Calculated properties

Formula & Symmetry & Method & max. atomic-sphere spin moment m$_s$ [Bohr magnetons] & Average spin splitting within 1 eV below the valence band maximum [eV] & avg. spin splitting (CBM to CBM + 1 eV) [eV] & Maximum current spin polarization [%] & Relative energy of the lowest-lying non-altermagnetic spin structure (lowest altermagnet taken as zero) [meV per magnetic atom] \\
\hline
cubic ScZrMn$_4$ & F$\bar{4}$3m, No. 216 & r²SCAN & 3.21 & 0.176 & 0.12 & 30 & 6.7 \\